DFT results

With PBE, we obtain for VAg3 [Pm-3m] a magnetic moment of 0.88 μB/atom.